Simulation summary

cubic AgNi$_7$ (No. 225) by PBEsol+DMFT → largest persistent d-electron local moment in the paramagnet 0.372 μB, max. instantaneous d moment 1.038 μB, quasi-particle mass in units of the bare band mass 2.554